Formula	Symmetry	Theory	Shear modulus μ [GPa]	E [GPa]	measured
Cs4IrO5	I4, no. 79	r2SCAN meta-GGA	12	31	-
Zr2Al3C4	P6_3/mmc, no. 194	r2SCAN meta-GGA	163	384	Zr2Al3C4 (P63mc): shear modulus 152 GPa (ceramic), Young's modulus 362 GPa (ceramic)
Zr15VO32	P1, no. 1	r2SCAN meta-GGA	87	228	-
molybdenum oxytribromide (MoOBr3)	P2_1/c, no. 14	r2SCAN+U+rVV10	12	30	-
Li2Ti4O9	P-3c1, no. 165	r2SCAN meta-GGA	73	186	-
Sr3CaSi8	R32	r2SCAN meta-GGA	33	84	-
SnVO4	P-42_1m, no. 113	r2SCAN+U	115	297	-
SmPdGe	Pnma, no. 62	r2SCAN meta-GGA	49	126	-
InAlSe3	P6_1, no. 169	r2SCAN+rVV10	18	46	-
InSn3	I4/mmm	r2SCAN meta-GGA	9	25	-
Mn5Ir	Cmmm, no. 65	r2SCAN meta-GGA	78	188	-
Y3CuO6	P-1, no. 2	r2SCAN+U	68	178	-
zircon-type tantalum borate	-	r2SCAN meta-GGA	172	433	-
Ni6O7	R-3, no. 148	r2SCAN meta-GGA	85	219	-
Sm3GaO6	Cmc2_1, no. 36	r2SCAN meta-GGA	61	161	-
Zr3CdO	Cmcm, no. 63	r2SCAN meta-GGA	70	178	-
HfZrS6	Pm, no. 6	r2SCAN+rVV10	27	68	-
Co4InO8	F-43m, no. 216	r2SCAN+U	57	154	-
Ba4Sc3O10	I4/mmm, no. 139	r2SCAN meta-GGA	47	125	-
MgP4	P21/c	r2SCAN meta-GGA	42	103	-
Fe2Be3B	R-3m, no. 166	r2SCAN meta-GGA	187	420	-
Tb4RhIn	F-43m	r2SCAN meta-GGA	33	84	-
MnCoB2	Pmc2_1, no. 26	r2SCAN meta-GGA	155	387	-
Ba2Cu2CoO2S2	I4/mmm, no. 139	r2SCAN meta-GGA	43	110	-
Bi4Te3	R-3m, no. 166	r2SCAN+rVV10	19	47	-
X2 phase yttrium orthosilicate	-	r2SCAN+rVV10	64	155	shear modulus 47 GPa (X2, ceramic), Young's modulus 123 GPa (X2, ceramic)
Ge3Te4	R-3m, no. 166	r2SCAN+D4	6	16	-
In2(CN2)3	R-3c, no. 167	r2SCAN+rVV10	29	77	-
NaAuGe	Imm2, no. 44	r2SCAN meta-GGA	25	65	-
terbium(III) selenide (Tb2Se3)	Pnma, no. 62	r2SCAN meta-GGA	38	98	-
wurtzite-derived orthorhombic zinc tin nitride	Pna2_1, no. 33	r2SCAN+rVV10	69	181	-
CaLaCoNbO6	Pc, no. 7	r2SCAN+U	67	177	-